Relaxed structures from a DFT study of the aqueous cleavage of the Si-Sb bond of SiH2(OH)-SbH2 (a cluster model of antimony-doped silicon) by F⁻ with NH4⁺; 3 further explicit waters, its parts already together

They can include metastable forms and fragments. Learned potentials proposed many of the starting structures.

The reactants' complex (1 F, 15 H, 1 N, 4 O, 1 Sb and 1 Si atoms, singlet), relaxed in B3LYP-D4 in a continuum of water:
23
pbc="F F F"
O 0.235 1.791 -0.743
Si -0.289 2.625 0.586
Sb -0.293 1.167 2.745
F -1.195 0.004 -1.791
N -1.282 -1.653 0.259
O 1.421 -1.776 1.099
O 2.305 -0.089 -0.859
O 0.816 -1.239 -2.924
H -0.377 1.098 -1.163
H -1.634 3.209 0.326
H 0.677 3.736 0.789
H -0.961 2.493 3.616
H -1.862 0.555 2.393
H -0.297 -1.751 0.605
H -1.295 -0.998 -0.576
H -1.86 -1.262 1.01
H -1.651 -2.571 -0.005
H 1.46 -1.293 1.94
H 1.803 -1.149 0.43
H 1.692 0.671 -0.741
H 1.913 -0.564 -1.63
H 0.671 -2.192 -2.822
H 0.003 -0.809 -2.544

The products' complex (1 F, 15 H, 1 N, 4 O, 1 Sb and 1 Si atoms, singlet), relaxed in B3LYP-D4 in a continuum of water:
23
pbc="F F F"
O -1.102 0.051 -0.628
Si -1.538 -0.652 -1.985
Sb 2.385 -1.725 -0.707
F -3.124 -0.356 -2.312
N -0.49 -0.979 1.758
O 1.371 1.114 2.279
O -2.592 1.819 0.753
O 0.907 1.76 -0.337
H 1.5 -1.537 -2.169
H -1.468 -2.136 -1.945
H -0.835 -0.131 -3.186
H 3.608 -2.622 -1.521
H 3.23 -0.254 -0.985
H -0.036 -1.896 1.707
H 0.187 -0.274 2.122
H -0.787 -0.659 0.78
H -1.303 -1.038 2.379
H 1.243 1.433 1.348
H -2.058 1.179 0.211
H -1.979 2.543 0.947
H 1.053 1.838 2.84
H 1.663 1.411 -0.833
H 0.163 1.113 -0.515

An intermediate (1 F, 15 H, 1 N, 4 O, 1 Sb and 1 Si atoms, singlet), relaxed in B3LYP-D4 in a continuum of water:
23
pbc="F F F"
O 0.469 -0.065 2.064
Si -0.546 1.189 1.546
Sb 1.661 2.971 1.184
F -1.91 0.108 1.674
N 1.361 -0.313 -1.572
O -2.112 -1.626 -0.41
O 0.554 -2.246 0.33
O -1.276 -0.076 -2.544
H 1.393 0.213 2.161
H -1.106 2.134 2.54
H -0.808 1.417 0.105
H 2.718 2.377 2.418
H 2.483 2.016 -0.002
H 1.716 0.514 -1.072
H 1.203 -1.093 -0.889
H 2.041 -0.595 -2.285
H -2.19 -1.036 0.372
H -2.922 -2.158 -0.425
H -1.672 -0.611 -1.815
H 0.548 -1.575 1.05
H -0.38 -2.257 0.03
H -1.661 0.808 -2.442
H 0.438 -0.098 -2.017

An intermediate (1 F, 15 H, 1 N, 4 O, 1 Sb and 1 Si atoms, singlet), relaxed in B3LYP-D4 in a continuum of water:
23
pbc="F F F"
O -0.755 0.42 -1.252
Si -1.415 0.618 -2.738
Sb 1.834 -1.826 -1.043
F -2.494 -0.567 -3.012
N 1.842 0.553 1.979
O -2.12 -0.008 1.173
O -0.082 -1.472 2.3
O 0.388 2.395 0.413
H 0.001 -0.273 -1.175
H -2.169 1.882 -2.743
H -0.408 0.5 -3.808
H 1.02 -2.954 -0.008
H 1.455 -2.805 -2.419
H 2.636 0.175 1.45
H 1.154 -0.22 2.165
H 1.368 1.295 1.41
H 2.181 0.948 2.862
H -1.729 0.156 0.288
H -2.927 -0.517 1
H -0.864 -0.997 1.922
H 0.19 -2.082 1.592
H 0.93 2.992 -0.125
H -0.036 1.788 -0.231
